- Ta2V3MoC6 (tantalum vanadium molybdenum carbide) [P3m1]: r2SCAN E_f -0.50 eV/atom
- CdCuO2 (cadmium copper oxide) [P3m1]: PBE E_f -0.62 eV/atom
- ZnSnAs2 (zinc tin arsenide) [R3m]: PBE+D3(BJ) E_f -0.10 eV/atom; vs measured: ZnSnAs2 (I-42d): formation enthalpy -58.6 kJ/mol
- SnNbGe2 [P-4m2]: PBE E_f 0.52 eV/atom
- CTi3O8 [R3m]: r2SCAN (remark: doubtful: it includes the strain energy of another functional's geometry) E_f -2.57 eV/atom
- Ta2NbVO10 (tantalum niobium vanadium oxide) [Pm]: PBEsol (remark: doubtful: it includes the strain energy of another functional's geometry) E_f -2.71 eV/atom
- MgZn2O3 (magnesium zinc oxide) [Cm], Cm order with 39% unlike pairs: PBEsol+D3 E_f -1.94 eV/atom
- In3GaTe2Se2 [F222]: optB88-vdW (remark: doubtful: it includes the strain energy of another functional's geometry) E_f -0.36 eV/atom
- Au4VO4 [I-42m]: LDA E_f -0.87 eV/atom
- Li3Br2I [I4/mmm]: PBE (remark: doubtful: it includes the strain energy of another functional's geometry) E_f -1.50 eV/atom
- TiSiO4 [Cmmm]: r²SCAN+D3(BJ) E_f -3.08 eV/atom
- PbBi2Te4 [I-4m2]: r2SCAN (remark: doubtful: it includes the strain energy of another functional's geometry) E_f -0.21 eV/atom; vs measured: PbBi2Te4 (R-3m): formation enthalpy -168.5 kJ/mol (298 K)